Calculated properties

Q: What does r²SCAN give for CuMgY (P-62m)?
A: The mean Bader charge (Y) is 1.48 e, the mean Bader charge (Mg) is 1.22 e and the mean Bader charge (Cu) is -2.71 e.

Task: estimate the r²SCAN result for ZnIn5Ga (C2/c).
Answer: volume 24 Å³ per atom